{"formula": "Cu5 S4", "sg": "R3m", "xc": "r2SCAN+rVV10", "calculated density [g/cm³]": 5.11, "E_compound − E_competing phases [meV per atom]": 51, "cohesive energy (E_coh) [eV per atom]": 3.89, "Fermi-level density of states [per eV per atom]": 0.24}
{"formula": "ordered Mg0.5Hg0.5Se", "sg": "Pmn21", "xc": "DFT (r2SCAN)", "calculated density [g/cm³]": 5.71, "E_compound − E_competing phases [meV per atom]": 16, "cohesive energy (E_coh) [eV per atom]": 2.66}